According to RPBE, F diffusion along the coincidence interface of Rh(111) with Al-terminated α-Al2O3(0001) (matched at 3:1 surface cells, rotated by 30°, Al2O3 strained by -2.2% and -2.2%) (remark: the same calculation in r2SCAN missed its lab check; an idealized interface; the cell's two interfaces act on each other across the thin layer) has a F–V pair migration energy along [-101] (Rh sites) of 2.03 eV and a F–V pair migration energy along [1-21] (Rh sites) of 2.03 eV.